Computed values

Crystal; Space group; Theory; Remark; Mixing energy relative to BaPd₂PSb and BaPd₂NSb in the P4mm structure [meV per atom]
Pd₈Ba₄PN₃Sb₄; #107; PET-OMat-S (machine-learned potential); doubtful: the cell and its end members may not have kept one structure; 15.94